Calculated properties

At the LAK with a full core hole on r2SCAN geometries level, an O atom (neighbours Zn at 1.94 Å (which has 4 O), Zn at 1.95 Å (4 O), In at 2.11 Å (5 O), Zn at 2.33 Å (5 O)) in amorphous InGaZnO4 (defect-free, quenched sample 1, 1 eV broadening, energy scale calibrated to ZnO's measured peak) (remark: such values missed their lab check; a learned potential made the glass) shows a leading-edge position of the O K-edge XAS at σ_abs = 0.25 Mb of 531.76 eV, a centre of gravity of the oxygen K-edge X-ray absorption spectrum over 528–548 eV of 538.18 eV, an E_peak (O K-edge XAS, peak 1 of 2) of 534.9 eV and an energy of the 2nd of 2 peaks in the O K-edge XANES of 542.8 eV.